{"formula": "KNiFe(PO4)2", "sg": "P21/c", "xc": "r2SCAN+U", "abs(CQ) for Ni [MHz]": 14.4, "highest pure quadrupole resonance frequency of nickel [MHz]": 7.90, "Vzz(Fe) [×10²¹ V/m²]": 3.84, "asymmetry parameter of the electric field gradient at Fe": 0.42}